When an extra Co atom in amorphous SiOₓ with x = 1.5 (q = +1 e, averaged over the simulation cells) is calculated with HSE06 on r2SCAN geometries (remark: not checked against measurements; the glass is a bond-switching model; an electronic state is unsure), the diffusion barrier for 10 Å of travel starting at the global-minimum site is 1.58 eV.
When the cleavage of Al(CH3)2ClI* into Al(CH3)2I* and Cl* on Al/Cu-terminated η2-CuAl(001) (setting with b shortest and a longest) is calculated with rev-vdW-DF2 (remark: this method missed its lab check), the reaction barrier measured from the adsorbed reactant is 0.62 eV.